Calculated properties

formula & space group & method & result \\
\hline
Ti$_3$NiIr$_2$In$_2$Al & Amm2 & r2SCAN meta-GGA & elastic constant (C11) 241 GPa; elastic constant (C12) 92.6 GPa; elastic constant (C13) 122 GPa; elastic constant (C22) 292 GPa; elastic constant (C23) 132 GPa; elastic constant (C33) 280 GPa \\
MgAu2Zn & I-4m2 & r2SCAN meta-GGA & quadrupole coupling size (Zn) 1.91 MHz; highest NQR line (Zn) 0.572 MHz \\
C14H12ClCuN2O4 & C2/c & r2SCAN+rVV10 & electron mass (at 3° from the normal to the ab plane) 2.3 m_e; electron mass (at 3° from a) 4.7 m_e; electron mass (along b) 11 m_e \\
CsRbTiS$_3$ & C2/m & r2SCAN+rVV10 & volume 32 Å³/atom \\
Na4CdP2 & R-3m & HSE06 hybrid DFT & computed least direct gap 1.61 eV; computed band gap with spin-orbit coupling 1.44 eV \\
Sr$_6$As$_2$PCl$_3$ & C2/m & r2SCAN+rVV10 & hole mass (along a) 2.6 m_e; hole mass (along b) 2.6 m_e; hole mass (normal to the ab plane) 4.6 m_e \\
Rb2Cd5As4 & Cmcm & r2SCAN+rVV10 shifted to the HSE06 gap & refractive index at long wavelengths 3.63; electronic permittivity 13.2; refractive index at 589 nm 3.87; birefringence at long wavelengths 0.035; birefringence at 589 nm 0.269; onset of direct absorption at 1 per μm 0.51 eV \\
CoGa$_3$ & Pnma & r2SCAN meta-GGA & colour CIELAB (L*) 76; colour CIELAB (a*) 1; colour CIELAB (b*) -1; colour CIELAB (C*) 2 \\